* MgZnO2 (Pmc2₁) containing 6.6×10²⁰ cm⁻³ Cl dopants on O sites (Cl occupancy of 1.56% of the O sites), ordered alloy, periodic array of neutral dopants, site beside 2 Mg and 2 Zn, at the undoped r2SCAN lattice, site symmetry m, no spin-orbit coupling: TASK on r2SCAN geometries (remark: the same calculation in HSE06 missed its lab check; another form is close in energy, and other methods may prefer it) Drude optical mass parallel to a for the undoped host bands rigidly filled with the same number of conduction electrons 0.446 m₀, rigid-band optical effective mass of the undoped host along the b axis at the same electron density 0.473 m₀, m*_opt ∥ c (undoped host, rigid bands, same n) 0.458 m₀
* MgZnO2 (Pmc21) with Ga on 6.25% of the Zn sites (1.3×10²¹ cm⁻³), ordered alloy, periodic array of neutral dopants, at the undoped r2SCAN lattice, no spin-orbit coupling: TASK on r2SCAN geometries (remark: the same calculation in HSE06 missed its lab check) Drude optical mass parallel to a for the undoped host bands rigidly filled with the same number of conduction electrons 0.502 m₀, rigid-band optical effective mass of the undoped host along the b axis at the same electron density 0.531 m₀, m*_opt ∥ c (undoped host, rigid bands, same n) 0.513 m₀